Computed values

- Sc₆Ni₁₆Ge₇ (space group Fm-3m): r2SCAN, from the Fermi surface mean plasma frequency 2.84 eV
- orthorhombic CaHfO₃ (space group Pnma): HSE06 computed minimum direct energy gap 6.15 eV, D_calc 6.96 g/cm³, energy above the convex hull of competing phases -34 meV per atom
- LiCuGa₂Te₄ (space group I-4): r2SCAN+rVV10 bulk elastic modulus 44 GPa
- ErCoGe (space group Pnma): r2SCAN (remark: 4f moments left out) maximum on-site magnetic moment 1.21 μ_B, magnetic polarization J 0.00 T, spin polarization ratio at the Fermi energy (absolute value) 0.00 %, energy change from FM to the most stable non-FM ordering -68 meV per magnetic atom